Formula, Space group, experiment, Method, Result
PbF3, P4_2/mcm, -, r2SCAN meta-GGA, calculated lowest direct bandgap 2.38 eV
Li2Ga2Te3, C2/m, -, HSE06 hybrid DFT, calculated lowest direct bandgap 1.88 eV
BiTeI, P6_3mc, BiTeI (P-3m1): band gap = 0.38 eV; BiTeI (P3m1): density = 6.91 g/cm³, HSE06+D3, calculated lowest direct bandgap 1.59 eV; density ρ 7.20 g cm⁻³
KGaO2, P41212, -, HSE06 hybrid DFT, calculated lowest direct bandgap 4.84 eV